Calculations on chalcopyrite cadmium silicon diarsenide with r²SCAN+SOC yield a undoped conductivity over relaxation time (a, 600 K) of 8e-05 ×10¹⁸ per Ω m s, a undoped conductivity over relaxation time (a, 900 K) of 0.0055 ×10¹⁸ per Ω m s, a undoped conductivity over relaxation time (c, 600 K) of 9.7e-05 ×10¹⁸ per Ω m s and a undoped conductivity over relaxation time (c, 900 K) of 0.0061 ×10¹⁸ per Ω m s.